Simulation summary

crystal	symmetry	case	functional	remark	result	measured
BaCl2	No. 62	-	GGA-PBEsol	-	lowest zone-centre optic mode frequency (negative when imaginary) 32.41 1/cm; average high-frequency dielectric constant 3.393; directionally averaged long-wavelength refractive index 1.842	refractive index = 1.73 (α, at 589 nm)
Ta10Ge3Si3	No. 42	[100] axis strained uniaxially by +1.6%	LDA	-	D(E) averaged from about 0.4 eV below to about 0.4 eV above EF 0.381 states/eV per atom	-
TiSnSe4	-	sheet, -1.6% biaxial strain in its plane	GGA-PBE	doubtful	D(E) averaged from about 0.2 eV below to about 0.2 eV above EF 0.215 states/eV per atom	-
Ti2Ni2AlP	No. 160	-	r²SCAN	-	atomic volume 14.4 A^3/atom	-
NiCl2	-	2D form	r²SCAN	without LO-TO splitting	maximum zone-center phonon frequency (no LO-TO splitting) 289 1/cm	-
VWO5	No. 107	with the lattice vectors of SnWO5	LDA	-	D(E) averaged from about 0.2 eV below to about 0.2 eV above EF 0.386 states/eV per atom; maximum site-projected spin moment 0.000 Bohr magnetons	-
MnO2	No. 102	-	r²SCAN+rVV10	-	effective mass of electrons 1.24 m_e	-
ZrTiCrC	P-6m2	-	GGA-PBEsol	-	formation enthalpy -0.15 eV/atom	-